Computed values

gas-phase dissociation WCl5(OSiMe3) → WCl5 + OSiMe3 / B2GP-PLYP-D3(BJ)//ωB97X-D3(BJ) (remark: not checked against measurements) / bond dissociation energy (BDE) at 0 K: 3.91 eV